Task: estimate the r2SCAN result for B2AsP (I-42d, no. 122).
Answer: shear modulus 155 GPa and Young's modulus 349 GPa

Task: estimate the r2SCAN result for ordered Hf0.75Zr0.25 (20-21) (P6_3/mmc, no. 194).
Answer: surface energy 1.91 J/m2

Q: What does HSE06 give for AgInSnS4 (Imma, no. 74)?
A: The least vertical distance from the electrons' band to the next, near its edge, in HSE06, up to 5 eV is 0.20 eV.

Task: estimate the phonons at Γ and the response to a field (r2SCAN+rVV10) result for Tl2Cu2ZrTe4 (C222, no. 21).
Answer: static permittivity, as AMSET was given it 26.4 and polar phonon's effective energy 7 meV